Calculated properties

When Cs1 S3 Tm1 Zn1 in Cmcm is calculated with r2SCAN+rVV10, the field gradient Vzz (Cs) is 7.44 ×10²¹ V/m², the field gradient's asymmetry (Cs) is 0.40, the quadrupole coupling size (Cs) is 0.617 MHz, the highest NQR line (Cs) is 0.130 MHz, the field gradient Vzz (Zn) is -4.54 ×10²¹ V/m² and the field gradient's asymmetry (Zn) is 0.04.
When Ir5 La8 Pt1 in I-4 is calculated with r²SCAN, the mean Bader basin volume (La) is 22.3 Å³, the mean Bader basin volume (Ir) is 31.4 Å³ and the mean Bader basin volume (Pt) is 31.4 Å³.
When Ru1 Ti2 V3 in P63/mmc is calculated with r²SCAN, the elastic constant (C11) is 286 GPa, the elastic constant (C12) is 128 GPa, the elastic constant (C13) is 137 GPa, the elastic constant (C33) is 319 GPa and the elastic constant (C44) is 66.8 GPa.
We ran r²SCAN on Ca3 In6 Pd5 in Pmmn and found that its volume is 21.5 Å³/atom.
We ran HSE06 on Ag2 S4 Sb1 Te1 in C2/c and found that its calculated band gap is 0.00 eV.
When Ag2 Cu1 F5 in Pbam is calculated with r2SCAN+U, the states at the Fermi level per eV per atom of its element (Ag 4d) is 0.62, the states at the Fermi level per eV per atom of its element (Cu 3d) is 0.71 and the states at the Fermi level per eV per atom of its element (F 2p) is 0.24.
We ran r²SCAN on Ga5 Ir6 Mg1 in Cmmm and found that its electrons per atom (filled shells, Ir 5d) is 8.2, its band centre from the Fermi level (filled shells, Ir 5d) is -3.47 eV, its electrons per atom (filled shells, Ga 4s) is 1.0, its band centre from the Fermi level (filled shells, Ga 4s) is -8.64 eV, its electrons per atom (filled shells, Ga 4p) is 2.3 and its band centre from the Fermi level (filled shells, Ga 4p) is -5.31 eV.
When Ca2Ni4GaGe3 in P-4m2 is calculated with r²SCAN (remark: metallic, and in good metals electrons carry most of the heat), the bulk over shear modulus is 2.59, the longitudinal sound speed is 5.10 km/s, the transverse sound speed is 2.57 km/s, the mean sound speed is 2.89 km/s, the Debye temperature is 340 K and the minimum lattice thermal conductivity is 0.89 W/(m K).
When C16H14BN6Tl in P21 is calculated with r2SCAN+rVV10, the nearest neighbours (C–H) is 1.08 Å, the nearest neighbours (B–H) is 1.21 Å, the nearest neighbours (C–N) is 1.34 Å, the nearest neighbours (N–N) is 1.34 Å, the nearest neighbours (C–C) is 1.38 Å and the nearest neighbours (Tl–N) is 2.64 Å.
When Ag1 Pt6 Ta1 in P4/mmm is calculated with r²SCAN, the formation energy is -0.46 eV/atom.
When Mo5 Nb1 W4 in P4/mmm is calculated with r²SCAN, the interband ε2 (0.5 eV) is 43, the interband ε2 (0.75 eV) is 34, the interband ε2 (1 eV) is 35, the interband ε2 (1.25 eV) is 34, the interband ε2 (1.5 eV) is 32 and the interband ε2 (2 eV) is 24.
We ran r2SCAN+rVV10 on Cu1 Rb1 S4 W1 in P21/m and found that its volume is 25.4 Å³/atom.
We ran r2SCAN+rVV10 on KLiAl2I8 in P-3 and found that its energy above hull is 20 meV/atom, its cohesive energy is 2.83 eV/atom, its density is 4.01 g/cm³ and its formation energy with spin-orbit coupling is -1.012 eV/atom.
We ran r2SCAN+rVV10 on As2 Fe1 K3 in Ibam and found that its volume is 29.6 Å³/atom.
We ran r²SCAN on Au1 C2 In1 V4 in P-6m2 and found that its nearest neighbours (V–C) is 2.01 Å, its nearest neighbours (V–Au) is 2.81 Å and its nearest neighbours (V–In) is 2.91 Å.
We ran r²SCAN on Pt6Bi2P in C2/m and found that its interband ε2 (3 eV) is 18 and its interband ε2 (5 eV) is 9.6.
When Al3 Ba2 Mg9 in C2/c is calculated with r²SCAN, the field gradient Vzz (Ba) is 2.23 ×10²¹ V/m², the field gradient's asymmetry (Ba) is 0.33, the quadrupole coupling size (Ba) is 12.7 MHz and the highest NQR line (Ba) is 6.48 MHz.
We ran r²SCAN on Mn2CuSb3 in P-4m2 and found that its plasma frequency is 4.83 eV, its rms Fermi velocity is 5.92 ×10⁵ m/s, its resistivity times mean free path is 13.4 ×10⁻¹⁶ Ω m², its lowest plasma frequency is 3.59 eV, its highest plasma frequency is 5.34 eV and its resistivity times mean free path along best axis is 11.4 ×10⁻¹⁶ Ω m².
We ran r²SCAN on Co2 La4 Sn5 in C2/m and found that its volume is 26.8 Å³/atom.
We ran r²SCAN on C2 N1 O1 Ti4 in P2/m and found that its electrons per atom (filled shells, N 2p) is 4.2 and its band centre from the Fermi level (filled shells, N 2p) is -5.03 eV.
When In1 La2 Ni2 in P4/mbm is calculated with r²SCAN, the states at the Fermi level per eV per atom of its element (La 5d) is 0.65, the states at the Fermi level per eV per atom of its element (La 4f) is 0.098, the states at the Fermi level per eV per atom of its element (Ni 3d) is 0.40, the states at the Fermi level per eV per atom of its element (In 5s) is 0.045 and the states at the Fermi level per eV per atom of its element (In 5p) is 0.65.
When Cu1 La2 Pd3 Zn4 in P-4m2 is calculated with r²SCAN, the field gradient Vzz (La) is 1.99 ×10²¹ V/m², the field gradient's asymmetry (La) is 0.31, the quadrupole coupling size (La) is 9.93 MHz, the highest NQR line (La) is 2.11 MHz, the field gradient Vzz (Cu) is 2.40 ×10²¹ V/m² and the field gradient's asymmetry (Cu) is 0.00.
When Pb6(Te2O6)(TeO3)2Br4 in C2/m is calculated with r2SCAN+SOC, the valence spin splitting is 0.00 meV, the valence spin splitting coefficient α is 0.00 eV Å, the conduction spin splitting is 0.00 meV and the conduction spin splitting coefficient α is 0.00 eV Å.
We ran r²SCAN on O6 Pd1 Pt1 Sr2 in R-3 and found that its mean Bader basin volume (Sr) is 15.2 Å³, its mean Bader basin volume (Pd) is 11.3 Å³, its mean Bader basin volume (Pt) is 12.2 Å³ and its mean Bader basin volume (O) is 11.7 Å³.